Task: estimate the DFT-r2SCAN result for SnPt₂Ca₂(100) (space group Immm) (slab thickness = 4.4 Å).
Answer: surface energy 0.94 J/m²

Q: What does DFT-HSE06 give for Nb₃As₂P(010) (space group Imm2) (slab thickness = 10.2 Å) (remark: doubtful: it includes the strain energy of another functional's geometry)?
A: The surface energy is 2.78 J/m².